## a-SiO2 with 4.1 OH/nm², etch step (*O)3SiF + HF(g) + NH3(g) → (*O)2SiF2 + *OH + NH3(g) (HF breaking the Si-O back bond, with NH3 as the proton's relay), initial bond lengths at one Si site: Si–F 1.59 Å, Si–O 1.60, 1.63, 1.63 Å, cell area 1.45 nm²
transition-state theory on RPBE//r²SCAN+rVV10 results
remark: r2SCAN+rVV10 missed its lab check on barriers; one patch of a glass that a learned potential made; one site of one small amorphous model; the reference surface relaxed to a lower form; the surface is metastable, as it has a lower form; this method's largest rise lies between other states
common logarithm of the elementary-step rate constant in s⁻¹ at 25 °C, referenced to the adsorbed state: 1.0
common logarithm of the elementary-step rate constant in s⁻¹ at 250 °C, referenced to the adsorbed state: 6.2
common logarithm of the elementary-step rate constant in s⁻¹ at 600 °C, referenced to the adsorbed state: 9.1